Computed values

Al2NP (P3m1), (11-20) surface, 6.9 Å film
functional: DFT (PBEsol)
ionization potential: 5.30 eV

Pd3Ga (Pm-3m)
functional: DFT (PBE)
remark: doubtful
density of states within about 0.4 eV of the Fermi level: 0.742 states/eV per atom

monoclinic Ge4SSeTe2 (Pm), point defect Te_Se^×, 32-atom cell
functional: rVV10
calculated widest gap near the Fermi level: 0.628 eV
calculated gap between filled and empty levels: 0.628 eV

L10 PtPd
functional: EAM (force field)
volume: 14.7 Å³ per atom

A15 Nb3Ga
functional: r²SCAN+rVV10
density of states within about 0.4 eV of the Fermi level: 1.202 states/eV per atom

InGa2PAs2 (Imm2), (100) surface, 4.1 Å film
functional: r2SCAN meta-GGA
calculated band gap: 1.99 eV

monoclinic AlIn7P3As2Sb3 (Pm)
functional: PET-OMAD-S (machine-learned potential)
bulk modulus: 53 GPa

cubic Laves phase LuAl2, point defect V_Al^×, 24-atom cell, Al-rich
functional: DFT (PBEsol)
defect formation energy: 2.09 eV

monoclinic Sb4Se3Te3 (C2/m), (010)-oriented surface, 4.2 Å film
functional: DFT (PBE)
ionization potential: 5.13 eV

tetragonal FeCo2Ni (P4/mmm)
functional: DFT (PBEsol)
density of states within about 0.2 eV of the Fermi level: 1.099 states/eV per atom
mean Fermi velocity: 2.907 10⁵ m/s
spin polarisation near the Fermi level: -66.64 %
largest spin moment on one atom: 2.451 μB
shear modulus (Hill average): 86.79 GPa
Young's modulus (Hill average): 229.3 GPa

BeGeAs2 (R3m), (11-20) surface, 7.6 Å film
functional: RPBE
electron affinity: 4.49 eV

rhombohedral Cu2SeBr (R3m), (11-20)-oriented surface, 5.8 Å film
functional: DFT (PBEsol)
mean distance to the nearest neighbour: 2.332 Å
distance between the film's outermost nuclei: 4.491 Å
shortest distance between two atoms: 2.289 Å

high-temperature clinoenstatite (magnesium metasilicate), (001)-oriented surface, 9.8 Å film
functional: PBE+D3
remark: doubtful: it includes the strain energy of another functional's geometry
surface energy: 1.33 J/m²

trigonal InGaAlP3 (P3m1), (11-20)-oriented surface, 4.0 Å film
functional: DFT (PBE)
electron affinity: 3.57 eV

Tl4H3F, sheet
functional: MS2
remark: doubtful
ionization potential: 4.66 eV

hexagonal TaMoSe4 (P-6m2), point defect As_Se (next to 3 Ta), 1 in 16
functional: vdW-DF-C09
density of states within about 0.4 eV of the Fermi level: 0.393 states/eV per atom